Simulation summary

At the r²SCAN+rVV10 level, rhombohedral Bi4SeS2 in R-3m shows a formation energy of -0.3 eV/atom.